DFT-PBEsol run on CaScPt2Ga2 (P-3m1) finished: density of states within about 0.4 eV of the Fermi level = 0.588 states/eV per atom
DFT-PBEsol run on monoclinic Rb2Ag4S3 (C2/m, #12), selenium on the sulfur site (site 2 of 3), 1 in 12 finished: substitution energy = 0.04 eV
rev-vdW-DF2 run on VSn2Se6 (P-31m), sheet, 1 layer finished: work function = 6.01 eV
DFT-PBEsol run on monoclinic In5Ga2P3Sb4 (Cm, #8), neutral indium interstitial, 42-atom cell (remark: doubtful) finished: net spin moment of the cell = 0.101 μB, largest spin moment on one atom = 0.018 μB
DFT (LDA) run on rhombohedral Ag3TeSe3F (R3m, #160) finished: electron effective mass = 0.34 m_e
DFT-PBEsol run on hexagonal Nb (P63/mmc, #194) finished: density of states within about 0.4 eV of the Fermi level = 0.850 states/eV per atom
AM05 run on LaTiO3 (C2/m) (remark: doubtful: it includes the strain energy of another functional's geometry) finished: formation energy = -3.28 eV/atom
DFT-r2SCAN run on CaRhSn2, (001)-oriented slab, about 15 Å thick, with Ga for the outermost Sn finished: density of states within about 0.2 eV of the Fermi level = 0.391 states/eV per atom
HISS run on rhombohedral GaF3, (10-10)-oriented surface, 7.2 Å film finished: theoretical band gap = 7.82 eV [observed: bulk GaF3 (rhombohedral, R-3c): band gap 9.6 eV]
SevenNet-l3i5 (machine-learned potential) run on HgZn2Te3 (Pm), neutral Zn vacancy (site 4 of 4), 24-atom cell, from the pure elements finished: formation energy = 1.43 eV
r²SCAN+SOC run on tetragonal MgPtIn (I4mm, #107), (110)-oriented surface, 14.7 Å film (remark: doubtful: it includes the strain energy of another functional's geometry) finished: surface energy = 0.76 J/m2
HSEsol run on orthorhombic Ag3InSn2 (Cmcm, #63) finished: density of states within about 0.4 eV of the Fermi level = 0.292 states/eV per atom